DFT results

HfZrS₄ [P3̄m1], neutral vacancy on the Hf sublattice, simulation box of 36 atoms by PBE (remark: doubtful: the moment doesn't fit the electron count, so bands are partly filled on this k-mesh) → theoretical gap between filled and empty levels 0.000 eV
Ge₁₁Si [P3m1], neutral vacancy on the Ge sublattice (site 6 of 11), simulation box of 48 atoms by PBE0 (remark: doubtful: the step to a band edge, which was taken from another method's bands, may not hold here) → theoretical gap between filled and empty levels 0.000 eV
Ge₃Si₅ [R3m], P on the Si site (site 3 of 5), 1 out of 20 by PBEsol → theoretical gap between filled and empty levels 0.000 eV
aluminum antimonide [P3m1], neutral vacancy on the Al sublattice, 36-atom supercell at +1% (0001) epitaxial strain by PBE+D3 → theoretical gap between filled and empty levels 0.000 eV